β-Si3N4 (P63/m), N on Si's site, in its lowest form at each charge by HSE06 (remark: not checked against measurements) -> lowest principal value of the force dipole tensor at defect charge q = -1, Fermi level at the top of the valence band (positive when it dilates the crystal) -6.7 eV, middle eigenvalue of the elastic dipole tensor, charge state -1, EF at the valence band maximum (positive for lattice expansion) 7.7 eV, P_max(q = -1, EF = E_VBM), largest eigenvalue of the elastic dipole tensor (positive = expansion) 8.3 eV
monoclinic HfO2 (P21/c), N on O's site next to interstitial Li, in its lowest form at each charge by DD-r²SCAN (remark: the pair may not be bound; not checked against measurements) -> lowest principal value of the force dipole tensor at defect charge q = +2, Fermi level at the top of the valence band (positive when it dilates the crystal) 2.2 eV, middle eigenvalue of the elastic dipole tensor, charge state +2, EF at the valence band maximum (positive for lattice expansion) 11.1 eV, P_max(q = +2, EF = E_VBM), largest eigenvalue of the elastic dipole tensor (positive = expansion) 12.1 eV